DFT results

Q: What does r2SCAN+rVV10 give for GaSbS3 (P21/c)?
A: The average QTAIM atomic volume of Ga is 11.2 Å3, the average QTAIM atomic volume of Sb is 25.8 Å3 and the average QTAIM atomic volume of S is 27.6 Å3.